Computed values

PBEsol ΔSCF on r²SCAN+rVV10 geometries run on hydroxylated monoclinic HfO2(-111), with 2.3 terminal OH and 2.3 bridging OH per nm², surface Hf atom (bonded to 6 O, and to N of the adsorbate; 1.7 Å below the adsorbate-free surface's top heavy atom; one of 2 alike) beside intact adsorbed Hf(NEtMe)4, coverage 0.76 per nm² (remark: its lab check passed, but had no case like this; its calibration, in a metal, may not carry over; less sure for a transition metal in a compound) finished: core-level Hf 4f7/2 binding energy (from the vacuum level of the adsorbate-free surface, calibrated to one measured line) = 20.90 eV